Relaxed structures from a DFT study of As on O's site at the threading edge (a-type) dislocation in ZnO (P63mc)

They can include metastable forms and reference structures, such as a clean host or a free molecule. Learned potentials proposed many of the starting structures, and made any amorphous part.

The defect in the perfect supercell (AsO335Zn336, charge +2, net moment 1 μB), relaxed in r2SCAN:
672
Lattice="17.7938 -19.6126 0 21.0291 19.6126 0 0 0 10.4225" pbc="T T T"
Zn 17.795 -18.058 0.015
Zn 16.175 -9.301 0.013
Zn 19.424 -9.302 0.038
Zn 22.695 -9.278 0.034
Zn 25.914 -9.315 0.011
Zn 17.796 -6.513 0
Zn 21.037 -6.513 0.003
Zn 4.878 -0.949 0.008
Zn 8.103 -0.938 0
Zn 6.501 1.865 0.038
Zn 9.726 1.867 0.004
Zn 8.153 4.681 0.034
Zn 9.742 7.485 0.011
Zn 22.809 -14.888 0.106
Zn 15.9 -14.764 0.06
Zn 17.812 -12.082 0.062
Zn 24.336 -12.099 0.059
Zn 21.17 -12.005 0.109
Zn 3.284 1.858 0.059
Zn 19.75 -14.711 0.433
O 29.122 -3.733 1.947
O 32.355 -3.739 1.943
O 37.207 -0.963 1.943
O 21.029 -0.933 1.949
O 24.265 -0.932 1.946
O 27.502 -0.931 1.943
O 30.736 -0.933 1.942
O 33.972 -0.938 1.943
O 19.412 1.867 1.945
O 22.646 1.868 1.941
O 25.88 1.869 1.94
O 29.115 1.87 1.94
O 32.35 1.871 1.944
O 35.577 1.863 1.928
O 17.796 4.668 1.945
O 21.029 4.669 1.94
O 24.261 4.67 1.938
O 27.493 4.672 1.94
O 30.723 4.676 1.945
O 33.951 4.685 1.946
O 16.181 7.469 1.948
O 19.414 7.468 1.941
O 22.647 7.469 1.939
O 25.88 7.471 1.94
O 29.113 7.474 1.944
O 17.797 10.268 1.943
O 21.031 10.268 1.94
O 24.265 10.27 1.942
O 27.498 10.272 1.946
O 16.178 13.065 1.944
O 19.414 13.066 1.943
O 22.648 13.067 1.946
O 17.794 15.86 1.944
O 17.795 -17.75 1.96
O 16.169 -14.934 1.989
O 11.318 -12.134 1.956
O 14.546 -12.129 1.969
O 17.797 -12.108 2.033
O 24.289 -12.125 2.034
O 9.702 -9.335 1.952
O 12.933 -9.329 1.966
O 16.173 -9.329 1.991
O 19.425 -9.337 2.018
O 22.671 -9.319 2.011
O 25.898 -9.329 1.988
O 8.086 -6.536 1.954
O 11.319 -6.53 1.959
O 14.556 -6.531 1.966
O 17.797 -6.535 1.978
O 21.036 -6.533 1.981
O 24.277 -6.526 1.974
O 27.509 -6.532 1.961
O 30.74 -6.538 1.95
O 6.471 -3.737 1.962
O 9.703 -3.73 1.962
O 12.939 -3.731 1.96
O 16.177 -3.734 1.961
O 19.413 -3.734 1.962
O 22.65 -3.733 1.959
O 25.888 -3.73 1.953
O 1.619 -0.953 1.963
O 4.855 -0.937 1.986
O 8.087 -0.928 1.978
O 11.323 -0.93 1.965
O 14.559 -0.933 1.957
O 17.794 -0.934 1.953
O 3.26 1.859 2.029
O 6.473 1.881 2.018
O 9.709 1.873 1.983
O 12.943 1.869 1.963
O 16.178 1.867 1.951
O 8.112 4.68 2.011
O 11.336 4.673 1.975
O 14.565 4.67 1.956
O 9.722 7.479 1.988
O 12.95 7.472 1.962
O 11.333 10.277 1.965
O 14.564 10.269 1.951
O 25.883 13.07 1.951
O 21.031 15.865 1.951
O 24.267 15.866 1.961
O 22.702 -14.91 2.079
O 21.086 -12.102 2.082
O 19.475 -14.899 2.386
Zn 37.149 0.885 2.549
Zn 14.486 -15.906 2.565
Zn 17.76 -15.899 2.585
Zn 12.916 -13.061 2.597
Zn 16.162 -13.005 2.609
Zn 11.31 -10.261 2.587
Zn 27.52 -10.263 2.61
Zn 14.542 -10.241 2.607
Zn 24.294 -10.245 2.641
Zn 9.702 -7.466 2.583
Zn 12.933 -7.452 2.592
Zn 25.896 -7.454 2.603
Zn 29.125 -7.468 2.587
Zn 16.171 -7.442 2.607
Zn 19.418 -7.442 2.618
Zn 22.664 -7.435 2.619
Zn 4.862 -4.686 2.586
Zn 8.093 -4.673 2.587
Zn 11.323 -4.66 2.588
Zn 14.558 -4.655 2.591
Zn 17.796 -4.655 2.595
Zn 21.033 -4.652 2.595
Zn 24.271 -4.651 2.591
Zn 27.503 -4.662 2.582
Zn 30.733 -4.673 2.575
Zn 3.252 -1.898 2.602
Zn 6.487 -1.883 2.604
Zn 9.714 -1.866 2.596
Zn 12.946 -1.862 2.588
Zn 16.179 -1.861 2.584
Zn 19.413 -1.86 2.582
Zn 22.647 -1.859 2.579
Zn 25.881 -1.86 2.575
Zn 29.111 -1.868 2.572
Zn 32.34 -1.879 2.57
Zn 35.567 -1.9 2.574
Zn 1.661 0.889 2.59
Zn 8.111 0.93 2.618
Zn 11.337 0.934 2.598
Zn 14.566 0.936 2.585
Zn 17.797 0.936 2.577
Zn 21.029 0.937 2.573
Zn 24.26 0.937 2.57
Zn 27.491 0.935 2.569
Zn 30.718 0.93 2.569
Zn 33.941 0.916 2.575
Zn 9.741 3.735 2.62
Zn 12.959 3.735 2.594
Zn 16.185 3.734 2.579
Zn 19.414 3.735 2.571
Zn 22.643 3.735 2.568
Zn 25.871 3.735 2.567
Zn 29.097 3.735 2.57
Zn 32.317 3.733 2.577
Zn 8.126 6.55 2.641
Zn 11.345 6.54 2.604
Zn 14.571 6.536 2.584
Zn 17.799 6.534 2.573
Zn 21.03 6.534 2.568
Zn 24.26 6.535 2.567
Zn 27.49 6.538 2.57
Zn 30.718 6.543 2.577
Zn 12.952 9.338 2.588
Zn 16.182 9.333 2.575
Zn 19.414 9.331 2.57
Zn 22.646 9.332 2.568
Zn 25.879 9.335 2.571
Zn 29.11 9.341 2.576
Zn 14.559 12.133 2.576
Zn 17.794 12.128 2.572
Zn 21.03 12.127 2.572
Zn 24.266 12.129 2.575
Zn 27.501 12.135 2.578
Zn 16.166 14.924 2.572
Zn 19.409 14.921 2.575
Zn 22.65 14.921 2.582
Zn 21.027 17.711 2.592
Zn 21.201 -15.948 2.707
Zn 22.704 -13.041 2.718
Zn 19.436 -12.876 2.716
Zn 17.788 -10.208 2.654
Zn 21.064 -10.203 2.681
Zn 4.898 0.9 2.652
Zn 6.54 3.734 2.68
O 14.492 -15.905 4.53
O 29.11 -1.871 4.549
O 32.341 -1.876 4.546
O 35.567 -1.892 4.549
O 24.261 0.933 4.547
O 27.493 0.932 4.546
O 30.723 0.929 4.546
O 37.145 0.886 4.516
O 19.411 3.735 4.548
O 22.644 3.735 4.545
O 25.875 3.734 4.544
O 29.104 3.733 4.546
O 21.03 6.536 4.545
O 24.265 6.537 4.544
O 27.499 6.538 4.547
O 19.413 9.337 4.547
O 22.649 9.338 4.546
O 25.885 9.338 4.548
O 17.794 12.136 4.549
O 21.032 12.138 4.549
O 16.166 14.93 4.548
O 12.944 -13.074 4.573
O 16.175 -13.004 4.576
O 11.325 -10.269 4.564
O 17.796 -10.264 4.63
O 24.266 -10.273 4.617
O 27.5 -10.273 4.587
O 14.555 -10.248 4.582
O 9.709 -7.468 4.56
O 12.941 -7.457 4.569
O 16.178 -7.46 4.583
O 19.414 -7.468 4.595
O 22.648 -7.468 4.596
O 25.882 -7.47 4.58
O 29.115 -7.473 4.564
O 4.864 -4.677 4.563
O 8.094 -4.668 4.565
O 11.325 -4.661 4.565
O 14.56 -4.662 4.568
O 17.796 -4.666 4.572
O 21.029 -4.668 4.572
O 24.263 -4.667 4.568
O 27.496 -4.67 4.559
O 30.729 -4.674 4.552
O 3.254 -1.885 4.577
O 6.478 -1.868 4.581
O 9.707 -1.862 4.573
O 12.942 -1.863 4.566
O 16.177 -1.865 4.562
O 19.411 -1.866 4.559
O 22.645 -1.867 4.556
O 25.878 -1.867 4.552
O 1.678 0.896 4.559
O 4.858 0.934 4.628
O 8.088 0.939 4.595
O 11.323 0.937 4.575
O 14.559 0.935 4.562
O 17.794 0.934 4.555
O 21.027 0.934 4.55
O 33.953 0.923 4.551
O 9.706 3.738 4.597
O 12.942 3.736 4.571
O 16.177 3.735 4.556
O 32.327 3.73 4.551
O 8.088 6.54 4.617
O 11.324 6.537 4.581
O 14.56 6.536 4.561
O 17.795 6.536 4.55
O 30.735 6.539 4.554
O 12.94 9.336 4.565
O 16.177 9.336 4.553
O 29.121 9.339 4.553
O 14.554 12.134 4.553
O 24.268 12.139 4.552
O 27.506 12.139 4.555
O 19.412 14.937 4.552
O 22.65 14.939 4.559
O 21.031 17.743 4.568
O 17.741 -15.91 4.734
O 21.059 -15.903 4.7
Zn 19.426 -14.931 4.708
O 22.64 -13.077 4.691
O 19.404 -13.03 4.705
O 21.032 -10.275 4.655
O 6.465 3.743 4.654
Zn 17.786 -17.951 5.054
Zn 16.002 -14.849 5.067
Zn 11.303 -12.13 5.19
Zn 14.516 -12.092 5.219
Zn 9.697 -9.333 5.187
Zn 12.921 -9.312 5.199
Zn 16.166 -9.308 5.224
Zn 22.667 -9.317 5.246
Zn 25.898 -9.328 5.222
Zn 8.089 -6.538 5.188
Zn 11.317 -6.524 5.192
Zn 14.555 -6.519 5.202
Zn 17.797 -6.519 5.212
Zn 21.034 -6.521 5.217
Zn 24.274 -6.524 5.208
Zn 27.505 -6.532 5.195
Zn 30.736 -6.542 5.184
Zn 6.479 -3.745 5.197
Zn 9.709 -3.731 5.195
Zn 12.943 -3.726 5.194
Zn 16.179 -3.725 5.195
Zn 19.414 -3.725 5.196
Zn 22.648 -3.726 5.193
Zn 25.883 -3.73 5.187
Zn 29.113 -3.738 5.181
Zn 32.343 -3.748 5.177
Zn 1.637 -0.995 5.21
Zn 4.87 -0.956 5.221
Zn 33.948 -0.955 5.176
Zn 37.177 -0.996 5.188
Zn 8.1 -0.936 5.212
Zn 11.331 -0.931 5.2
Zn 14.563 -0.929 5.191
Zn 17.796 -0.928 5.187
Zn 21.029 -0.929 5.183
Zn 24.261 -0.93 5.18
Zn 27.492 -0.934 5.177
Zn 30.72 -0.942 5.175
Zn 35.551 1.843 5.19
Zn 6.492 1.862 5.25
Zn 9.719 1.868 5.218
Zn 12.95 1.869 5.197
Zn 16.181 1.87 5.186
Zn 19.412 1.87 5.179
Zn 22.643 1.869 5.175
Zn 25.873 1.868 5.174
Zn 29.101 1.865 5.174
Zn 32.325 1.858 5.176
Zn 8.114 4.678 5.247
Zn 11.339 4.671 5.21
Zn 14.567 4.669 5.19
Zn 17.797 4.669 5.179
Zn 21.027 4.669 5.174
Zn 24.256 4.669 5.172
Zn 27.482 4.67 5.173
Zn 30.701 4.673 5.178
Zn 33.905 4.675 5.197
Zn 9.724 7.479 5.222
Zn 12.952 7.471 5.196
Zn 16.182 7.468 5.182
Zn 19.413 7.467 5.175
Zn 22.645 7.467 5.173
Zn 25.876 7.469 5.174
Zn 29.106 7.474 5.179
Zn 11.334 10.276 5.199
Zn 14.563 10.266 5.184
Zn 17.796 10.264 5.177
Zn 21.03 10.264 5.175
Zn 24.264 10.265 5.176
Zn 27.497 10.269 5.179
Zn 16.173 13.057 5.178
Zn 19.411 13.058 5.178
Zn 22.648 13.059 5.181
Zn 25.887 13.06 5.184
Zn 17.781 15.842 5.178
Zn 21.028 15.849 5.186
Zn 24.275 15.845 5.194
Zn 22.679 -14.932 5.329
Zn 17.774 -12.096 5.305
Zn 21.056 -12.112 5.33
Zn 24.291 -12.124 5.264
Zn 19.417 -9.311 5.251
Zn 3.256 1.83 5.297
O 17.78 -17.911 7.045
Zn 17.56 -16.026 6.986
O 16.045 -14.879 7.063
O 24.259 4.67 7.149
O 22.646 7.469 7.15
O 11.313 -12.131 7.167
O 14.545 -12.121 7.194
O 24.259 -12.143 7.241
O 19.415 -9.351 7.227
O 22.648 -9.35 7.222
O 9.701 -9.333 7.164
O 12.932 -9.326 7.176
O 16.183 -9.343 7.201
O 25.886 -9.339 7.199
O 8.086 -6.532 7.165
O 11.318 -6.528 7.169
O 14.561 -6.535 7.179
O 17.799 -6.541 7.189
O 21.031 -6.542 7.193
O 24.267 -6.539 7.185
O 27.503 -6.537 7.172
O 30.737 -6.54 7.161
O 6.469 -3.73 7.175
O 9.702 -3.727 7.173
O 12.941 -3.732 7.172
O 16.178 -3.736 7.172
O 19.413 -3.737 7.173
O 22.648 -3.737 7.17
O 25.883 -3.735 7.164
O 29.118 -3.736 7.158
O 32.352 -3.74 7.155
O 1.627 -0.959 7.186
O 37.191 -0.979 7.163
O 4.849 -0.923 7.198
O 8.083 -0.923 7.189
O 11.321 -0.929 7.177
O 14.558 -0.933 7.168
O 17.794 -0.935 7.164
O 21.029 -0.935 7.161
O 24.263 -0.934 7.157
O 27.498 -0.934 7.154
O 30.733 -0.935 7.152
O 33.966 -0.939 7.153
O 6.457 1.881 7.226
O 9.699 1.874 7.195
O 12.939 1.869 7.174
O 16.176 1.867 7.163
O 19.411 1.866 7.156
O 22.645 1.867 7.152
O 25.879 1.868 7.151
O 29.113 1.868 7.152
O 32.347 1.867 7.154
O 35.594 1.871 7.17
O 8.074 4.677 7.223
O 11.321 4.671 7.187
O 14.559 4.668 7.167
O 17.794 4.667 7.156
O 21.027 4.668 7.151
O 27.489 4.672 7.15
O 30.714 4.676 7.155
O 33.932 4.678 7.172
O 9.708 7.473 7.199
O 12.944 7.469 7.173
O 16.178 7.468 7.159
O 19.412 7.468 7.152
O 25.879 7.471 7.151
O 29.111 7.475 7.156
O 11.328 10.273 7.176
O 14.561 10.266 7.161
O 17.796 10.266 7.154
O 21.03 10.267 7.152
O 24.264 10.269 7.153
O 27.498 10.273 7.157
O 16.175 13.061 7.155
O 19.413 13.063 7.155
O 22.649 13.066 7.158
O 25.884 13.069 7.161
O 17.788 15.85 7.154
O 21.031 15.859 7.162
O 24.269 15.862 7.17
O 22.576 -14.947 7.307
O 17.814 -12.176 7.281
O 20.992 -12.193 7.306
O 3.208 1.907 7.275
Zn 14.492 -15.881 7.792
Zn 12.913 -13.061 7.797
Zn 16.142 -13.051 7.82
Zn 11.31 -10.259 7.797
Zn 24.283 -10.259 7.85
Zn 27.514 -10.267 7.819
Zn 14.542 -10.236 7.813
Zn 9.702 -7.464 7.794
Zn 16.176 -7.453 7.816
Zn 19.416 -7.458 7.832
Zn 22.655 -7.46 7.824
Zn 25.891 -7.462 7.812
Zn 29.122 -7.47 7.798
Zn 12.933 -7.449 7.802
Zn 4.864 -4.687 7.796
Zn 8.091 -4.669 7.798
Zn 11.322 -4.658 7.798
Zn 14.559 -4.658 7.801
Zn 17.797 -4.659 7.805
Zn 21.032 -4.661 7.806
Zn 24.267 -4.662 7.8
Zn 27.5 -4.666 7.792
Zn 30.73 -4.675 7.785
Zn 3.255 -1.902 7.808
Zn 6.48 -1.872 7.814
Zn 9.71 -1.863 7.806
Zn 12.944 -1.861 7.799
Zn 16.179 -1.862 7.795
Zn 19.413 -1.862 7.793
Zn 22.646 -1.863 7.79
Zn 25.878 -1.865 7.786
Zn 29.108 -1.871 7.782
Zn 32.336 -1.88 7.781
Zn 35.555 -1.911 7.78
Zn 1.619 0.888 7.816
Zn 8.096 0.936 7.832
Zn 11.329 0.937 7.809
Zn 14.563 0.936 7.796
Zn 17.796 0.936 7.788
Zn 21.028 0.935 7.784
Zn 24.259 0.935 7.781
Zn 27.489 0.932 7.779
Zn 30.716 0.926 7.78
Zn 33.943 0.918 7.778
Zn 37.165 0.868 7.787
Zn 9.716 3.739 7.825
Zn 12.949 3.736 7.802
Zn 16.181 3.735 7.789
Zn 19.412 3.734 7.782
Zn 22.642 3.734 7.779
Zn 25.869 3.734 7.778
Zn 29.091 3.733 7.78
Zn 32.303 3.728 7.782
Zn 8.108 6.547 7.85
Zn 11.336 6.539 7.813
Zn 14.566 6.535 7.794
Zn 17.797 6.533 7.784
Zn 21.029 6.533 7.779
Zn 24.26 6.535 7.778
Zn 27.489 6.537 7.78
Zn 30.716 6.542 7.787
Zn 12.948 9.336 7.798
Zn 16.18 9.332 7.786
Zn 19.413 9.331 7.78
Zn 22.646 9.331 7.779
Zn 25.879 9.335 7.782
Zn 29.11 9.341 7.787
Zn 14.556 12.13 7.787
Zn 17.793 12.127 7.782
Zn 21.03 12.126 7.782
Zn 24.267 12.129 7.785
Zn 27.502 12.135 7.789
Zn 16.162 14.919 7.782
Zn 19.407 14.919 7.785
Zn 22.651 14.92 7.792
Zn 21.026 17.709 7.789
Zn 22.669 -13.059 7.909
Zn 21.038 -10.259 7.863
Zn 17.791 -10.248 7.855
Zn 4.865 0.923 7.85
Zn 6.48 3.74 7.863
Zn 21.06 -15.912 8.039
O 19.059 -15.143 7.992
Zn 19.398 -13.024 8.04
As 18.096 -15.712 9.531
O 14.509 -15.869 9.78
O 12.942 -13.066 9.779
O 16.169 -12.993 9.813
O 11.326 -10.266 9.775
O 24.282 -10.254 9.826
O 27.509 -10.269 9.796
O 14.556 -10.227 9.79
O 17.802 -10.248 9.829
O 21.062 -10.202 9.835
O 9.709 -7.468 9.771
O 12.939 -7.451 9.779
O 16.179 -7.455 9.793
O 19.415 -7.457 9.808
O 25.888 -7.461 9.789
O 29.119 -7.471 9.775
O 22.659 -7.439 9.799
O 4.869 -4.682 9.773
O 8.095 -4.669 9.775
O 11.325 -4.66 9.776
O 14.56 -4.66 9.778
O 17.795 -4.661 9.782
O 21.03 -4.66 9.783
O 24.267 -4.656 9.776
O 27.499 -4.666 9.769
O 30.73 -4.673 9.762
O 3.272 -1.894 9.786
O 6.482 -1.869 9.791
O 9.71 -1.864 9.783
O 12.943 -1.863 9.776
O 16.177 -1.864 9.773
O 19.411 -1.864 9.77
O 22.645 -1.864 9.767
O 25.88 -1.863 9.763
O 29.111 -1.869 9.759
O 32.341 -1.873 9.758
O 35.555 -1.902 9.758
O 1.682 0.88 9.808
O 4.87 0.936 9.825
O 8.096 0.935 9.808
O 11.328 0.935 9.786
O 14.561 0.935 9.773
O 17.795 0.935 9.765
O 21.028 0.935 9.761
O 24.261 0.935 9.758
O 27.493 0.934 9.757
O 30.725 0.929 9.757
O 33.959 0.928 9.755
O 37.171 0.865 9.773
O 6.529 3.734 9.836
O 9.731 3.734 9.801
O 12.952 3.734 9.779
O 16.181 3.734 9.766
O 19.413 3.735 9.759
O 22.644 3.735 9.756
O 25.875 3.734 9.755
O 29.101 3.732 9.757
O 32.317 3.724 9.76
O 8.112 6.543 9.826
O 11.335 6.537 9.79
O 14.565 6.536 9.771
O 17.797 6.536 9.761
O 21.031 6.536 9.756
O 24.265 6.537 9.755
O 27.499 6.537 9.758
O 30.735 6.538 9.766
O 12.944 9.337 9.775
O 16.179 9.336 9.763
O 19.414 9.337 9.758
O 22.649 9.338 9.757
O 25.885 9.338 9.759
O 29.121 9.339 9.764
O 14.555 12.133 9.764
O 17.794 12.136 9.76
O 21.032 12.137 9.76
O 24.27 12.137 9.763
O 27.508 12.137 9.766
O 16.162 14.926 9.759
O 19.411 14.936 9.763
O 22.655 14.937 9.77
O 21.036 17.733 9.772
O 22.698 -13.043 9.882
O 21.154 -15.832 10.005
O 19.523 -12.946 10
Zn 11.298 -12.125 10.402
Zn 14.495 -12.057 10.42
Zn 9.696 -9.331 10.398
Zn 12.917 -9.302 10.413
Zn 8.089 -6.538 10.399
Zn 11.315 -6.521 10.404
Zn 14.556 -6.516 10.411
Zn 24.285 -6.509 10.419
Zn 27.512 -6.527 10.407
Zn 30.738 -6.54 10.395
Zn 6.481 -3.745 10.407
Zn 9.709 -3.732 10.407
Zn 12.943 -3.726 10.405
Zn 16.178 -3.723 10.406
Zn 19.414 -3.721 10.407
Zn 22.65 -3.723 10.404
Zn 25.887 -3.724 10.399
Zn 29.115 -3.735 10.392
Zn 32.344 -3.746 10.388
Zn 1.653 -1.033 10.415
Zn 37.17 -1.039 10.394
Zn 11.332 -0.932 10.41
Zn 14.564 -0.929 10.402
Zn 17.796 -0.927 10.398
Zn 21.029 -0.927 10.394
Zn 24.262 -0.929 10.391
Zn 27.493 -0.932 10.388
Zn 30.72 -0.941 10.387
Zn 33.947 -0.95 10.388
Zn 35.558 1.848 10.379
Zn 12.952 1.869 10.408
Zn 16.182 1.87 10.396
Zn 19.413 1.87 10.39
Zn 22.643 1.87 10.386
Zn 25.873 1.868 10.385
Zn 29.101 1.865 10.385
Zn 32.327 1.854 10.39
Zn 11.354 4.673 10.421
Zn 14.573 4.67 10.401
Zn 17.799 4.669 10.39
Zn 21.028 4.669 10.385
Zn 24.256 4.669 10.384
Zn 27.48 4.67 10.386
Zn 30.694 4.673 10.392
Zn 33.873 4.687 10.397
Zn 12.959 7.473 10.408
Zn 16.185 7.468 10.393
Zn 19.415 7.467 10.386
Zn 22.645 7.467 10.384
Zn 25.876 7.469 10.385
Zn 29.105 7.473 10.39
Zn 11.34 10.28 10.411
Zn 14.565 10.266 10.396
Zn 17.797 10.264 10.388
Zn 21.031 10.263 10.386
Zn 24.264 10.264 10.387
Zn 27.498 10.268 10.391
Zn 16.172 13.055 10.39
Zn 19.411 13.056 10.389
Zn 22.65 13.056 10.392
Zn 25.889 13.057 10.396
Zn 17.776 15.833 10.391
Zn 21.03 15.84 10.397
Zn 24.282 15.836 10.407
